LiCa3SbO6 (space group R-3c), holes
functional: r2SCAN + SOC
Seebeck coefficient α for a doping density of 1e+18/cm³ at 600 K: 834 μV K⁻¹
Seebeck coefficient α for a doping density of 1e+19/cm³ at 600 K: 636 μV K⁻¹
Seebeck coefficient α for a doping density of 1e+20/cm³ at 600 K: 437 μV K⁻¹
Seebeck coefficient α for a doping density of 1e+21/cm³ at 600 K: 241 μV K⁻¹